MnRuRhGa (space group R3m) by SevenNet-l3i5 (machine-learned potential) -> formation energy -0.41 eV per atom
Zr2CrWN4 (space group C2/m), same cell size and shape as Zr2TiWN4 by PBEsol+DMFT -> maximum PM-phase persistent d-shell moment 2.681 Bohr magnetons, largest instantaneous d-shell moment m_inst 2.934 Bohr magnetons
Co4Fe (space group R-3m) by r2SCAN -> cell volume per atom 11.0 Å³ per atom
CrCu3 (space group I4/mmm) by SevenNet-l3i5 (machine-learned potential) (remark: not the ground state) -> B_0 126 GPa